Simulation summary

We ran PBE0-D3(BJ) on the gas-phase reaction RhH(CO)4 → RhH(CO)3 + CO (remark: not checked against measurements) and found that its enthalpy of reaction at 298 K is 84.3 kJ/mol and its ΔrS(298 K, 1 bar) is 157 J/(mol K).

We ran r2SCAN on cleavage along the (100) plane of MoSi2 (I4/mmm, no. 139) (C11b structure, with a stepped cut in a cell of 3.20 × 15.63 Å) (remark: not checked against measurements) and found that its relaxed cleavage energy (sum over both faces, most stable structure found in r2SCAN) is 5.34 J/m2.